Compound  Space group  System  Functional  Remark  Result
Fe₃PdPtNi  P3m1, #156  -  MACE-MPA-0 (machine-learned potential)  without LO-TO splitting  ω_max(Γ) 252 cm-1
W₂Mo₂S₇Se  Pm, #6  -1% biaxial strain in the (001) plane  PBE+D3(BJ)  doubtful  electron effective mass m* 0.62 m_e